First-principles data

hydroxylated monoclinic HfO2(-111), with 2.3 terminal OH and 2.3 bridging OH per nm², surface Hf atom (bonded to 6 O, and to O of the adsorbate; 1.6 Å below the adsorbate-free surface's top heavy atom) beside intact adsorbed SiMe3(OMe), coverage 0.76 per nm² by PBEsol ΔSCF on r2SCAN+rVV10 geometries (remark: its lab check passed, but had no case like this; its calibration, in a metal, may not carry over; at best metastable, as a reacted form is lower; less sure for a transition metal in a compound) -> Hf 4f7/2 BE (vs. E_vac of the adsorbate-free surface, one-point calibration to experiment) 21.23 eV